First-principles data

[r²SCAN] HfFe4Cu in F-43m: colour CIELAB (L*) = 81, colour CIELAB (a*) = -3, colour CIELAB (b*) = 7, colour CIELAB (C*) = 7
[r²SCAN] HoNi4As2 in P42/mnm: colour CIELAB (L*) = 75, colour CIELAB (a*) = 3, colour CIELAB (b*) = 5, colour CIELAB (C*) = 6
[r²SCAN] ReIr in P-6m2: colour CIELAB (L*) = 81, colour CIELAB (a*) = -3, colour CIELAB (b*) = -9, colour CIELAB (C*) = 9
[r²SCAN+rVV10] Ca2YSe3 in Immm: colour CIELAB (L*) = 32, colour CIELAB (a*) = -3, colour CIELAB (b*) = -17, colour CIELAB (C*) = 18
[r²SCAN] LaRu3B2 in P6/mmm: colour CIELAB (L*) = 72, colour CIELAB (a*) = 8, colour CIELAB (b*) = 0.00, colour CIELAB (C*) = 8
[r²SCAN+rVV10] AuAsTe4 in C2/m: colour CIELAB (L*) = 93, colour CIELAB (a*) = 2, colour CIELAB (b*) = 3, colour CIELAB (C*) = 3
[r²SCAN] Sc5CS4 in I4/m: colour CIELAB (L*) = 46, colour CIELAB (a*) = 10, colour CIELAB (b*) = -16, colour CIELAB (C*) = 19
[r²SCAN] La3Rh2Al4 in C2/m: colour CIELAB (L*) = 78, colour CIELAB (a*) = 1, colour CIELAB (b*) = 4, colour CIELAB (C*) = 4
[r²SCAN] NaEuS2 in R-3m: colour CIELAB (L*) = 40, colour CIELAB (a*) = 5, colour CIELAB (b*) = -5, colour CIELAB (C*) = 7
[r²SCAN+rVV10] Hf2AsS2 in R-3m: colour CIELAB (L*) = 59, colour CIELAB (a*) = 10, colour CIELAB (b*) = 0.00, colour CIELAB (C*) = 10
[r²SCAN] LaAu2Si2 in I4/mmm: colour CIELAB (L*) = 78, colour CIELAB (a*) = -2, colour CIELAB (b*) = 0.00, colour CIELAB (C*) = 2
[r²SCAN] MnNi2Ir in P4/mmm: colour CIELAB (L*) = 84, colour CIELAB (a*) = -2, colour CIELAB (b*) = -1, colour CIELAB (C*) = 2
[r²SCAN+rVV10] AuBi2Se in R-3m: colour CIELAB (L*) = 90, colour CIELAB (a*) = -3, colour CIELAB (b*) = -1, colour CIELAB (C*) = 4
[r²SCAN] DySnGe in Cmcm: colour CIELAB (L*) = 77, colour CIELAB (a*) = 2, colour CIELAB (b*) = 3, colour CIELAB (C*) = 4
[r²SCAN] Y2CoIr3Si4 in P-4m2: colour CIELAB (L*) = 77, colour CIELAB (a*) = 1, colour CIELAB (b*) = 6, colour CIELAB (C*) = 6
[r²SCAN] CuAsO3 in R-3: colour CIELAB (L*) = 53, colour CIELAB (a*) = -6, colour CIELAB (b*) = 2, colour CIELAB (C*) = 6
[r²SCAN] Cu4AgAu5 in P4/mmm: colour CIELAB (L*) = 84, colour CIELAB (a*) = 3, colour CIELAB (b*) = 12, colour CIELAB (C*) = 12
[r²SCAN] SrCaZn10 in Pmmm: colour CIELAB (L*) = 84, colour CIELAB (a*) = -2, colour CIELAB (b*) = -2, colour CIELAB (C*) = 3
[r²SCAN] UMn4Al8 in I4/mmm: colour CIELAB (L*) = 77, colour CIELAB (a*) = 1, colour CIELAB (b*) = 3, colour CIELAB (C*) = 3
[r²SCAN] Cs2Rb4Au2O in I4/mmm: colour CIELAB (L*) = 26, colour CIELAB (a*) = -14, colour CIELAB (b*) = -17, colour CIELAB (C*) = 22
[r²SCAN] Mg3Ag4Ge in I4/mmm: colour CIELAB (L*) = 85, colour CIELAB (a*) = 0.00, colour CIELAB (b*) = -2, colour CIELAB (C*) = 2
[r²SCAN] Cr5Rh in P4/mmm: colour CIELAB (L*) = 79, colour CIELAB (a*) = -1, colour CIELAB (b*) = 2, colour CIELAB (C*) = 2
[r²SCAN] SrNi4Ga8 in I4/mmm: colour CIELAB (L*) = 77, colour CIELAB (a*) = 0.00, colour CIELAB (b*) = -1, colour CIELAB (C*) = 1
[r²SCAN] PtSn in Pnma: colour CIELAB (L*) = 82, colour CIELAB (a*) = -4, colour CIELAB (b*) = 3, colour CIELAB (C*) = 4
[r²SCAN] Hf6CuTe2 in P-62m: colour CIELAB (L*) = 76, colour CIELAB (a*) = 1, colour CIELAB (b*) = 1, colour CIELAB (C*) = 1
[r²SCAN] Zr4FeRh in I422: colour CIELAB (L*) = 81, colour CIELAB (a*) = 1, colour CIELAB (b*) = 5, colour CIELAB (C*) = 5
[r²SCAN+rVV10] SnBi in I-4m2: colour CIELAB (L*) = 94, colour CIELAB (a*) = 0.00, colour CIELAB (b*) = 1, colour CIELAB (C*) = 1
[r²SCAN] Ru5CuSi4 in P4/mmm: colour CIELAB (L*) = 72, colour CIELAB (a*) = 4, colour CIELAB (b*) = 3, colour CIELAB (C*) = 5
[r²SCAN] La2Pd4SnGe3 in P-4m2: colour CIELAB (L*) = 76, colour CIELAB (a*) = -3, colour CIELAB (b*) = 14, colour CIELAB (C*) = 14
[r²SCAN] Pd9AgBi2 in P4/mmm: colour CIELAB (L*) = 85, colour CIELAB (a*) = -2, colour CIELAB (b*) = 3, colour CIELAB (C*) = 4
[r²SCAN] YSc3Cu4 in P4/mmm: colour CIELAB (L*) = 71, colour CIELAB (a*) = 0.00, colour CIELAB (b*) = 15, colour CIELAB (C*) = 15
[r²SCAN] Zr4SnSiC2 in P-6m2: colour CIELAB (L*) = 75, colour CIELAB (a*) = 1, colour CIELAB (b*) = -1, colour CIELAB (C*) = 1